YGaO3 [P63/mmc] by TPSS → calculated smallest direct gap 3.103 eV